* Si0.5Ge0.5(100)-(2×1), with one Cl on each dimer atom, etch step (*Si)GeCl3 → *SiCl + GeCl2(g) (GeCl2 leaving; once the site has reacted with 2 Cl2), at a site where one Ge atom starts bonded to Cl at 2.17, Cl at 2.17, Cl at 2.17, Si at 2.52 Å, 1.22 nm² cell: RPBE//r2SCAN+rVV10 (remark: not checked against measurements; includes the strain of a crowded layer; one random arrangement of the alloy) reaction energy with products at infinite separation, best site found -1.81 eV, ΔE_r for forming the adsorbed products, before they desorb -1.42 eV
* amorphous SiO2 with 4.1 OH per 100 Å² of surface, reaction O-H* + MoO2Cl2 → O-MoO2Cl* + HCl at a full inhibitor layer of CF3COOH (bound by CF3COOH + OH* → C2O2F3* + H2O; 3.4 per nm²), less one molecule per cell,, 10 Pa gas pressure, 1.45 nm² cell: transition-state theory on r2SCAN+rVV10 (remark: not checked against measurements; one patch of a glass that a learned potential made; the slab has a lower form; with estimated vibrations) Arrhenius E_a of the reaction from the adsorbed state at 400 °C 0.86 eV, log10(A / s⁻¹) for the reaction from the adsorbed state at 400 °C 11.5, base-10 logarithm of the unimolecular rate constant from the adsorbed state in s⁻¹ at 400 °C 5.1, log10 of the rate constant of the reverse reaction in s⁻¹ at 400 °C 8.9, log10 of the probability of reaction per gas-surface collision at 400 °C -7.0
* gaseous HfF3(NMe2), name: (dimethylamido)trifluorohafnium: binary-encounter-Bethe (BEB) theory on Hartree-Fock orbitals with an ωB97M-V threshold (remark: not checked against measurements; Hartree-Fock's electronic state may differ from DFT's) maximum total electron-impact ionization cross section 13.1 Å², peak position of the electron-impact ionization cross section 96 eV
* dissociation of adsorbed SiCl3I into SiCl2I* and Cl* on Si-terminated t-MoSi2(112) (tetragonal): harmonic transition-state theory on RPBE//rev-vdW-DF2 (remark: the reactant is unbound in this method, so this means little) log10 of the forward rate constant in s⁻¹ at 200 °C 5.2, log10 of the forward rate constant in s⁻¹ at 300 °C 6.7, log10 of the forward rate constant in s⁻¹ at 400 °C 7.7
* fourth transition state in the aqueous cleavage of the Si-O bond of SiF2-O in the ring SiF2O(SiH2O)3 (a cluster model of SiO2) by F⁻, 3 further explicit waters, etchant at 1 mol/L, associative path; at this point: Si-O breaks: B3LYP-D4/C-PCM Si–O distance to the leaving group 3.136 angstrom, magnitude of the unstable-mode frequency 40 1/cm
* 3R-MoS2, B interstitial defect (B_i): r2SCAN+rVV10 with HSE06 band edges (remark: a lower state may be missing; a charge may not be stable; such peaks were too low in GaN) vertical emission energy for radiative electron capture by the 0 state 0.68 eV
* α-Al2O3 (R-3c), As on Al's site, charge +2, no free-carrier scattering, 1e20 defects/cm³, averaged over directions: HSE06 (partly with r2SCAN force constants) + T-matrix and Boltzmann transport (remark: the same calculation in r2SCAN missed its lab check on dopants that give free carriers; the defect's scattering is probably a little low) κ_lat(200 K) 53.9 W/(m·K), κ_lat(400 K) 22.6 W/(m·K), κ_lat(600 K) 15.0 W/(m·K)
* TaC (Fm-3m), Cl migration by the interstitial mechanism, at rest Cl takes a site of C and pushes that atom out, under 1 bar each of HCl and H2, as if the solution stayed dilute and no compound formed: r2SCAN+rVV10 + harmonic transition-state theory on rescaled r2SCAN geometries and vibrations (remark: not checked against measurements; the small cell strains the interstitial, raising its energy; the small cell strains the saddle, raising its energy; a lower path may have been missed) base-10 logarithm of the permeability in atoms per meter per second at 100 °C -153.4, base-10 logarithm of the permeability in atoms per meter per second at 400 °C -77.4, base-10 logarithm of the permeability in atoms per meter per second at 800 °C -42.2
* graphite(0001) surface, one impact of a neutral 14 eV Ar atom, 45° off-normal incidence, aimed along a line 1.47 Å from one top-layer C atom and 0.92 Å from another, substrate temperature 0 K, depths relative to the highest substrate atom, negative above it: r2SCAN molecular dynamics (remark: one trajectory, not a mean) depth of the incident particle at 1.3 fs -3.41 angstrom, depth of the incident particle at 9.2 fs -2.95 angstrom, depth of the incident particle at 17.2 fs -2.50 angstrom, depth of the incident particle at 25.4 fs -2.07 angstrom, depth of the incident particle at 34.8 fs -1.72 angstrom, depth of the incident particle at 46.1 fs -1.63 angstrom
* monoclinic Ga2O3, vacancy–F complex (V_Ga–F_O), charge -1, spin 1/2, on the Ga site with 4 O at a mean 1.84 Å and the O site with 3 Ga at a mean 1.91 Å, about Cs symmetry, nucleus: O with 4 Ga at 1.88 to 2.10 Å, 2.73 Å from the atom with the most spin, mean of 2 alike: DFT-HSE06 isotropic hyperfine parameter a for ¹⁷O -4.58 MHz, ¹⁷O axial hyperfine parameter b with A∥ = a + 2b -4.73 MHz, ¹⁷O nuclear quadrupole coupling e²Qq/h -2.28 MHz, η 0.40, atomic spin population (Voronoi partitioning) 0.024 electrons, spin-up minus spin-down s occupation in the atom's PAW sphere 0.001 electrons
* NaCl-type ZnO, stress-free, space group Fm-3m, pseudocubic axes a ≤ b ≤ c, single domain at 0 K and fixed strain: r2SCAN+rVV10 with PBEsol's Born charges and ε∞ total (electronic + ionic) dielectric constant along a 21.5, static ε_r along b 21.5, c-axis static dielectric constant 21.5
* gas-phase dissociation ZnEt2(SMe2) → ZnEt(SMe2) + C2H5: PBE0-D3(BJ)//ωB97X-D3(BJ) (remark: not checked against measurements) bond dissociation energy at 0 K 2.73 eV
* the reaction Ta(CH3C(CH2)CH3)F4* → TaF4* + CH3C(CH2)CH3* on Al-terminated Al3Ta(110): RPBE//rev-vdW-DF2 (remark: this method puts whole depositions too far uphill) surface reaction energy ΔE, each adsorbate in its own cell -0.07 eV
* the gas-phase dissociative ionization e⁻ + GeH2(C2H4) → GeH2 + C2H4⁺ + 2 e⁻: B2GP-PLYP-D3(BJ)//ωB97X-D3(BJ) (remark: not checked against measurements) thermodynamic energy threshold E_thr at 0 K 11.05 eV
* appearance of Cl⁺ from gaseous TaFCl3 under electron impact (co-products: TaFCl2 + 2 e⁻): B2GP-PLYP-D3(BJ)//ωB97X-D3(BJ) (remark: not checked against measurements; a ground state's spin is unsure) thermodynamic energy threshold E_thr at 0 K 17.19 eV
* CO loss from cyclo[C(CC)CHCHC(CO)CHCH]* on Ru(10-11) to give cyclo[C(CC)CHCHCCHCH]* and CO*: rev-vdW-DF2 breaking C–C bond length in the transition state 1.83 angstrom, ν_imag of the transition state (magnitude, slab frozen) 374 1/cm, transition-state net Bader charge of the adsorbate -1.33 e, zero-point energy contribution to the forward activation barrier -0.10 eV
* reaction CoOI2(g) → CoI2(g) + O(g): B2GP-PLYP-D3(BJ)//ωB97X-D3(BJ) (remark: not checked against measurements; a ground state's spin is unsure) bond dissociation energy at 0 K 2.13 eV
* CaPdCd (Pnma), r2SCAN-optimized geometry with lattice parameters b < a < c: HSE06 + Boltzmann transport with a constant mean free path (remark: the same calculation in r2SCAN missed its lab check; a component's sign depends on the scattering that is assumed) 295 K ordinary Hall coeff. (low field, B along a, − for electrons, + for holes) -0.847 ×10⁻¹⁰ m³/C, ordinary R_H (B ∥ b, B → 0, 295 K) -2.50 ×10⁻¹⁰ m³/C, normal Hall coefficient at 295 K in a weak magnetic field parallel to c (negative for n-type conduction) -1.56 ×10⁻¹⁰ m³/C, direction-averaged ordinary low-field Hall coefficient R_H at 295 K (negative for electrons) -1.63 ×10⁻¹⁰ m³/C
* the gas-phase dissociation TaO2Cl⁺ → TaO2⁺ + Cl: ωB97M-V//ωB97X-D3(BJ) (remark: not checked against measurements) ΔE_diss(0 K) 2.76 eV
* fragmentation pathway [CF3CH2I]⁺ → CF3CH2 + [I]⁺ (gas phase), parent molecule: 1,1,1-trifluoro-2-iodoethane: ωB97M-V//ωB97X-D3(BJ) (remark: not checked against measurements) ΔE_diss(0 K) 2.84 eV
* the intermediate in the aqueous cleavage of the In-O bond of In(OH)2(H2O)-OSn(OH)3 (a cluster model of an oxide of In, Ga, Zn or Sn, such as IGZO or ITO) by F⁻, 3 further explicit waters, etchant at 1 mol/L, a path on which the metal first binds the new group; at this point: with the bond whole and a new group other than water on the metal: B3LYP-D4/C-PCM In–O distance to the leaving group 2.155 angstrom, In–F distance to the incoming group 2.116 angstrom, angle between the newly formed bond and the leaving-group bond 89 deg
* gaseous TiBr⁺, triplet, cation of: titanium monobromide: ωB97X-D3(BJ) net atomic charge of titanium in the Hirshfeld scheme 1.07 e, net atomic charge of bromine in the Hirshfeld scheme -0.07 e, unpaired spin population on titanium from Hirshfeld analysis 1.96, unpaired spin population on bromine from Hirshfeld analysis 0.04
* amorphous phase of In-Ga-Zn-O with 2:1:1 cation stoichiometry, Ga atom (bonded to 4 O; 2.74 Å from the defect) at an O vacancy holding one H (charge +1; as H on metal; the missing O was bonded to 1 In and 2 Ga; nearest metals In at 1.9 Å, Ga at 2.4 Å, Ga at 2.7 Å, Zn at 3.2 Å and Zn at 3.3 Å): LAK on r2SCAN geometries (remark: such values missed their lab check; a learned potential made the glass; the sign means little, as η is near 1) ⁷¹Ga quadrupolar coupling constant C_Q 18.9 MHz
* TiO2 (rutile), (001)-oriented film at 50% of the full misfit strain on MoO2, I-4 symmetry, axes of the ideal rutile cell, a ≤ b: PBEsol on r2SCAN+rVV10 geometries (remark: not checked against measurements) average Born effective charge of Ti along the a axis 5.57 e, mean Ti BEC along b 5.57 e, Born effective charge along c averaged over all Ti ions 7.51 e, average Born effective charge of O along the a axis -2.79 e, mean O BEC along b -2.79 e, Born effective charge along c averaged over all O ions -3.75 e